Calculated properties

* Ir3Cu (P4/mmm, #123): DFT-HSE06 elastic constant C33 363.0 GPa, elastic constant C44 188.1 GPa, ν_VRH 0.264
* cubic perovskite BaNbO3: optB86b-vdW (remark: doubtful) DOS within ~0.4 eV of EF 0.292 states/eV per atom
* Sc2AsTe (R-3m, #166): MS-B86bl DOS within ~0.2 eV of EF 0.440 states/eV per atom, mean carrier speed at the Fermi energy 4.944 10⁵ m/s
* Be2ZnTe3 (Cc, #9), Zn-site Ag (Ag_Zn), site fraction 1/6: DFT-PBEsol computed largest gap near EF 1.841 eV, computed highest occupied to lowest unoccupied eigenvalue gap 0.000 eV
* ordered In0.25Ga0.75Te0.5Se0.5 (R3m, #160): r²SCAN+D3(BJ) unit-cell edge length a 3.978 Å, unit cell dimension c 50.02 Å
* CuZn3Ga (Cmcm), (110) surface, 8.1 Å film: DFT-HSE06 workfunction 4.2 eV
* plutonium dodecaboride (PuB12) (Fm-3m, #225), (001) slab, 7.4 Å slab: DFT-r2SCAN workfunction 5.2 eV
* MnIr3Al2 (P4/mmm), neutral Al vacancy, 24-atom cell: LAK DOS within ~0.4 eV of EF 0.457 states/eV per atom, electron spin polarization in an energy window around EF -5.04 %, cell spin magnetic moment 0.350 μ_B, largest local spin magnetic moment μ_spin 3.888 μ_B
* InGaBP3 (Cm, #8): DFT-PBEsol computed Eg (direct) 0.608 eV
* HfZrTaS6, S-site Br (Br_S) (next to 1 Hf and 2 Zr) in a sheet, site fraction 1/18: DFT-HSE06 (remark: doubtful: the cells may differ in a second way, such as a distortion that only some of them made, so their differences needn't come from the stated change) workfunction 5.1 eV
* MgHfNi2Bi2 (I-42d): DFT-PBEsol enthalpy of formation -0.4 eV/atom
* Ag7In3 (C2/m, #12), (110) slab, 8.1 Å slab: WC (remark: doubtful: it includes the strain energy of another functional's geometry) γ_surf 1.1 J/m2
* L12 Pd3Sn (Pm-3m, #221), Pd-site Ta (Ta_Pd), site fraction 1/24: DFT-r2SCAN (remark: doubtful) substitution energy 1.1 eV
* HfRhNiSn (F-43m, #216): DFT-HSE06 (remark: doubtful: it includes the strain energy of another functional's geometry) enthalpy of formation -0.7 eV/atom
* SrCoNiP2 (I-4m2, #119), (100) slab, 3.8 Å slab: DFT-HSE06 (remark: doubtful) CBM depth below vacuum 4.5 eV
* NaF3 (R-3m, #166): vdW-DF2 computed VBM–CBM gap 1.7 eV
* CsCuSe (Cmcm, #63): r²SCAN+rVV10+SOC (remark: doubtful) hole effective mass (harmonic mean over directions) 0.659 m0
* ZrRuCo2B (P4/mmm, #123), neutral Co-site vacancy (V_Co), periodic cell with 30 atoms: BEEF-vdW DOS within ~0.4 eV of EF 0.549 states/eV per atom, electron spin polarization in an energy window around EF -23.71 %, cell spin magnetic moment 4.343 μ_B, largest local spin magnetic moment μ_spin 0.657 μ_B
* Au3Cu2Zn3 (P-62m, #189), Au-site Pd (Pd_Au), site fraction 1/9: r²SCAN+SOC DOS within ~0.4 eV of EF 0.296 states/eV per atom
* TaNb3Pt5 (Imm2, #44): PET-OMat-S (machine-learned potential) VRH shear modulus G 70.74 GPa, E_Hill 191.5 GPa, Γ-point frequency of the computational cell's topmost phonon branch 237.8 1/cm, mixing enthalpy with respect to I4/mmm Ta4Pt5 and I4/mmm Nb4Pt5 -1.311 meV atom⁻¹, ν_VRH 0.353, aggregate compressional wave velocity VP 4.426 km s⁻¹
* KGeF2Cl (P21/m, #11), (010) slab, 5.9 Å slab: DFT-HSE06 avg. NN distance rNN 2.091 Å, distance between the top and bottom atomic planes of the slab 5.496 Å, shortest nearest-neighbor distance 1.808 Å
* W4C3 (R-3m, #166): DFT-r2SCAN unit-cell edge length a 3.022 Å, unit cell dimension c 29.91 Å, mass density 16.24 g/cm³, avg. NN distance rNN 2.133 Å, shortest nearest-neighbor distance 2.125 Å
* Sn3CuO4 (Amm2), sheet, 1 layer: MS-PBEl (remark: doubtful) workfunction 4.5 eV
* Li2BaSiTe4 (I-42m, #121): DFT-PBEsol bulk modulus B 29 GPa